Calculated properties

Within r2SCAN+rVV10, Sr3OTe2 [C2/c] is found to have a bandgap pressure coefficient α$_{P}$ of -35.0 meV/GPa, a calculated dE_g/d ln V of 1.36 eV, a calculated change in the smallest direct energy gap per unit volumetric strain of 1.36 eV and an incompressibility K of 38.8 GPa.
ordered Ba$_{0.5}$Ca$_{0.5}$F$_{2}$ [No. 141] was studied in DFT (r2SCAN), where its bandgap pressure coefficient α$_{P}$ equals 53.7 meV/GPa, its calculated dE_g/d ln V equals -3.87 eV, its calculated change in the smallest direct energy gap per unit volumetric strain equals -4.97 eV and its incompressibility K equals 72.0 GPa.
SnCaBa$_{2}$Te$_{4}$ [No. 10] was studied in r2SCAN+rVV10, where its bandgap pressure coefficient α$_{P}$ equals -109 meV/GPa, its calculated dE_g/d ln V equals 4.08 eV and its incompressibility K equals 37.3 GPa.
MoCuF$_{6}$ [No. 2] was studied in r2SCAN+U, where its bandgap pressure coefficient α$_{P}$ equals -4.5 meV/GPa, its calculated dE_g/d ln V equals 0.12 eV, its calculated change in the smallest direct energy gap per unit volumetric strain equals -0.19 eV, its normalized volume derivative of the magnetic moment, (V/M)(dM/dV) equals 0.00 and its incompressibility K equals 26.7 GPa.
Within r2SCAN+rVV10, C8H16CuN8Pt [P-1] is found to have a bandgap pressure coefficient α$_{P}$ of -18.9 meV/GPa, a calculated dE_g/d ln V of 0.25 eV, a calculated change in the smallest direct energy gap per unit volumetric strain of 0.68 eV and an incompressibility K of 13.3 GPa.
C10H9ClO2 [P-1] was studied in r2SCAN+rVV10, where its bandgap pressure coefficient α$_{P}$ equals -112 meV/GPa, its calculated dE_g/d ln V equals 1.39 eV, its calculated change in the smallest direct energy gap per unit volumetric strain equals 1.04 eV and its incompressibility K equals 12.4 GPa.
Within DFT (r2SCAN), AlScCO [No. 166] is found to have a bandgap pressure coefficient α$_{P}$ of -2.1 meV/GPa, a calculated dE_g/d ln V of 0.40 eV, a calculated change in the smallest direct energy gap per unit volumetric strain of -1.80 eV and an incompressibility K of 185 GPa.
Within r2SCAN+rVV10, C$_{24}$H$_{24}$MnN$_{6}$O$_{4}$ [No. 2] is found to have a bandgap pressure coefficient α$_{P}$ of -16.1 meV/GPa, a calculated dE_g/d ln V of 0.24 eV, a calculated change in the smallest direct energy gap per unit volumetric strain of 0.12 eV, a normalized volume derivative of the magnetic moment, (V/M)(dM/dV) of 0.00 and an incompressibility K of 15.2 GPa.